compound; symmetry; functional; remark; result
Mg2HgO3; P4/nmm, tetragonal; WC; -; average DOS within approximately ±0.4 eV of the Fermi level 0.070 states/eV per atom
TaNiIr2; I-4m2; HSE06; -; "average DOS within approximately ±0.2 eV of the Fermi level 0.822 states/eV per atom; ⟨vF⟩ 2.689 10⁵ m/s"
Cs2KCuF6; Fm-3m; MACE-MPA-0 (machine-learned potential); -; average volume per atom 19.0 A^3/atom
Ag2ZnGeSe4; I-4, tetragonal; r2SCAN; -; computed smallest valence-to-conduction band gap at the same k-point 0.679 eV
ordered GeAs0.25P0.75; I4mm, tetragonal; r2SCAN; without LO-TO splitting; highest Γ-point phonon frequency 334 cm⁻¹
Ga3Al3P5As; P3m1, trigonal; PET-MAD-S 1.6 (machine-learned potential); -; "elastic stiffness c44 38.78 GPa; Hill-averaged Poisson ratio 0.248; empirically estimated Vickers hardness 7.148 GPa; polycrystalline longitudinal sound velocity 6.392 km/s; transverse sound velocity vt of the polycrystalline aggregate 3.701 km/s; ΘD (elastic) 444.6 K"
Ca2Zr3O8; C2/m, monoclinic; r2SCAN; doubtful; directionally averaged hole effective mass (harmonic mean) 2.018 m₀
MnFeIrSn; Pmmm; r2SCAN; -; minimum optical phonon frequency ω_min at the Γ point (imaginary modes negative) 100.3 cm⁻¹